Computed values

Within HSE06-D3(BJ)//r2SCAN+rVV10, the etch step (*Si)3Si• + PF5(g) → (*Si)3SiF + PF4(g) (the dangling bond taking F from PF5) on Si(111) with every top Si atom bearing a single F (surface unit cell of 1.15 nm²) (remark: this method missed its lab check on barriers; semilocal DFT tends to lower or remove radicals' barriers) is found to have an activation barrier (from the adsorbed state) of 1.06 eV, a reverse barrier (from the adsorbed products) of 1.05 eV and an overall barrier (largest rise from any state to a later one, desorption included) of 1.06 eV.

Within RPBE//r2SCAN+rVV10, the reaction NH2* → NH* + H* (decomposition of an adsorbed fragment; the group's H moves to a surface N atom that is three or more bonds from its site, and its N atom bonds to a surface In atom that is two bonds from its site) at two bonded surface atoms (In-NH2 and N-H) on otherwise clean InN(11-20) surface (surface cell area 1.40 nm²) (remark: r2SCAN+rVV10 missed its lab check on barriers) is found to have an activation barrier of 1.12 eV and a reverse barrier of 0.26 eV.

The reaction O-Fe(iPr-amd)* + H2O → O-Fe(OH)* + HiPr-amd (co-reactant's ligand exchange; following O-H* + Fe(iPr-amd)2 → O-Fe(iPr-amd)* + HiPr-amd; the grafted Fe is bonded to one O and one OH of the surface; iPr-amd = N,N'-diisopropylacetamidinato) on OH-terminated α-cristobalite SiO2(101), 4.9 single SiOH/nm² (surface cell area 1.63 nm²) was studied in r2SCAN+rVV10 (remark: this method missed its lab check on barriers; a higher saddle may lie on the way; a lower path may exist), where its activation barrier (from the adsorbed state) equals 0.57 eV, its transition-state energy (relative to the separated reactants) equals -0.23 eV, its reverse barrier (from the adsorbed products) equals 0.93 eV and its overall barrier (largest rise from any state to a later one, desorption included) equals 1.83 eV.

The ligand transfer F* + HBr → Br* + HF, which hands Br to a top Li atom (originally bonded to 5 F) on LiF(100) surface (surface unit cell of 1.18 nm²) was studied in ωB97M-V//r2SCAN+rVV10 (remark: r2SCAN+rVV10 missed its lab check on barriers; a lower path may exist; the saddle may be that of another motion), where its activation barrier (from the adsorbed state) equals 0.76 eV, its transition-state energy (relative to the separated reactants) equals 0.55 eV and its reverse barrier (from the adsorbed products) equals 0.61 eV.

The reaction O-H* + ZnEt2 → O-ZnEt* + C2H6 (first ligand exchange) on hydroxylated MgO(111), with 13.1 bridging OH per nm² (0.91 nm² surface cell) was studied in rev-vdW-DF2//r2SCAN+rVV10 (remark: r2SCAN+rVV10 missed its lab check on barriers), where its activation barrier (from the adsorbed state) equals 0.75 eV, its transition-state energy (relative to the separated reactants) equals 0.24 eV, its reverse barrier (from the adsorbed products) equals 1.67 eV and its overall barrier (largest rise from any state to a later one, desorption included) equals 0.75 eV.

The etch step *Zn + *SH + HCl(g) → *Zn-Cl + H2S(g) (HCl turning SH into H2S) on zinc-blende ZnS(110) with one H2S per top Zn, two thirds intact and one third split into SH and H (surface unit cell of 1.22 nm²) was studied in rev-vdW-DF2//r2SCAN+rVV10 (remark: not checked against measurements; the reference surface relaxed to a lower form), where its activation barrier (from the adsorbed state) equals 0.41 eV, its transition-state energy (relative to the separated reactants) equals 0.08 eV and its reverse barrier (from an intermediate) equals 0.04 eV.

The reaction O-H* + Ta(NMe2)5 → O-Ta(NMe2)4* + HNMe2 (first ligand exchange) on Ge(100)-(2×1), with one OH and one H on each dimer, and every OH on the same side of the row (1.28 nm² cell) was studied in HSE06-D3(BJ)//r2SCAN+rVV10 with a ωB97M-V cluster correction (remark: r2SCAN+rVV10 missed its lab check on barriers), where its activation barrier (from the adsorbed state) equals 0.15 eV, its transition-state energy (relative to the separated reactants) equals -1.00 eV, its reverse barrier (from the adsorbed products) equals 1.46 eV and its overall barrier (largest rise from any state to a later one, desorption included) equals 1.04 eV.

Within r2SCAN+rVV10, the reaction O-Hf(NEtMe)3* + H2O → O-Hf(NEtMe)2(OH)* + HNEtMe (co-reactant's ligand exchange; following O-H* + Hf(NEtMe)4 → O-Hf(NEtMe)3* + HNEtMe; the grafted Hf is bonded to two O of the surface) on amorphous InGaZnO4 with a surface OH concentration of 6.9 per nm² (surface cell area 1.16 nm²) (remark: this method missed its lab check on barriers; one patch of a glass that a learned potential made; the reference surface relaxed to a lower form) is found to have an activation barrier (from the adsorbed state) of 0.54 eV, a transition-state energy (relative to the separated reactants) of -0.41 eV, a reverse barrier (from the adsorbed products) of 0.88 eV and an overall barrier (largest rise from any state to a later one, desorption included) of 1.00 eV.

Within rev-vdW-DF2//r2SCAN+rVV10, the reaction H* + H* → H2(g) (recombinative desorption) at two bonded surface atoms (In-H and As-H) on otherwise clean InAs(110) surface (surface cell area 1.57 nm²) (remark: r2SCAN+rVV10 missed its lab check on barriers) is found to have an activation barrier of 1.24 eV and a reverse barrier (from the adsorbed products) of 1.51 eV.

Within r2SCAN+rVV10, the reaction N-H* + Si2Cl6 → N-Si(SiCl3)Cl2* + HCl (first ligand exchange; SiCl3 = trichlorosilyl) on AlN(10-10), with one NH2 on each top Al and one H on each top N (0.93 nm² cell) (remark: this method missed its lab check on barriers; the saddle may be that of another motion) is found to have an activation barrier (from the adsorbed state) of 0.39 eV, a transition-state energy (relative to the separated reactants) of -1.01 eV, a reverse barrier (from the adsorbed products) of 0.90 eV and an overall barrier (largest rise from any state to a later one, desorption included) of 1.57 eV.

Within HSE06-D3(BJ)//r2SCAN+rVV10, the reaction O-H* + O-Mg(C5H5)* → (O)2Mg* + CpH (later ligand exchange; following O-H* + MgCp2 → O-Mg(C5H5)* + CpH; the grafted Mg is bonded to two O and one OH of the surface) on hydroxylated m-HfO2(-111) with 2.3 terminal and 2.3 bridging OH per nm² (1.31 nm² surface cell) (remark: r2SCAN+rVV10 missed its lab check on barriers) is found to have an activation barrier of 1.41 eV, a reverse barrier (from the adsorbed products) of 0.04 eV and an overall barrier (largest rise from any state to a later one, desorption included) of 2.70 eV.

The reaction Ca-O + H2 → Ca-H + H-O of one molecule with one Ca-O bond in CaMgSi2O6 with an amorphous structure (at the bond site of the lowest-energy saddle point identified) was studied in r2SCAN on r2SCAN+rVV10 geometries (remark: barely checked against measurements; a learned potential made the glass; probably about 0.2 eV too low, to judge by coupled cluster on molecules; the search is unsure in glasses with a metal; the attacked bond doesn't fully break), where its activation barrier (from the molecule's lowest state beside the bond) equals 0.92 eV.

Within RPBE//r2SCAN+rVV10, the reaction O-Ga(NMe2)2* + H2O → O-Ga(NMe2)(OH)* + HNMe2 (co-reactant's ligand exchange; following O-H* + Ga(NMe2)3 → O-Ga(NMe2)2* + HNMe2; the grafted Ga is bonded to one O and one OH of the surface) on hydroxylated wurtzite ZnO(0001), with 5.6 bridging OH per nm² (1.08 nm² cell) (remark: r2SCAN+rVV10 missed its lab check on barriers; a higher saddle may lie on the way; a lower path may exist; the barrier may be largely the molecule's release from another site; the polar slab has an unscreened field) is found to have an activation barrier (from the adsorbed state) of 1.09 eV, a transition-state energy (relative to the separated reactants) of 0.42 eV and a reverse barrier (from the adsorbed products) of 0.33 eV.

The ligand transfer F* + CCl4 → Cl* + CFCl3, which hands Cl to a top Zr atom (originally bonded to 5 F and 3 O) on fluorinated monoclinic ZrO2(-111), with 18.0 F per nm² (1.33 nm² cell) was studied in HSE06-D3(BJ)//r2SCAN+rVV10 (remark: r2SCAN+rVV10 missed its lab check on barriers; the saddle may be that of another motion; the starting site has a lower form; the surface is metastable, as it has a lower form), where its activation barrier (from the adsorbed state) equals 0.95 eV, its transition-state energy (relative to the separated reactants) equals 0.42 eV and its reverse barrier (from an intermediate) equals 0.38 eV.

Within r2SCAN+rVV10, the etch step *AlF2 + *O + HF(g) + HF(g) → *AlF2-F + *O-H + HF(g) (HF splitting its H-F bond over AlF2 and O, with a second HF as the proton's relay) on fluorinated α-Al2O3(0001), with 5.1 terminal F and 5.1 bridging F per nm² (1.37 nm² cell) (remark: not checked against measurements; a barrierless path may exist; a higher saddle may lie on the way; the molecule first splits at other atoms; the saddle covers only a later part of the step) is found to have an activation barrier (from the adsorbed state) of 0.66 eV and a transition-state energy (relative to the separated reactants) of -0.98 eV.

The reaction AlMe3 → AlMe2* + Me* (dissociative adsorption) on bare GaN(10-10) (0.99 nm² cell) was studied in r2SCAN+rVV10 (remark: this method missed its lab check on barriers; a lower path may exist; no saddle was found; the barrier from the intact adsorbed state is unknown), where its activation barrier (from the start of the path) equals 0.00 eV.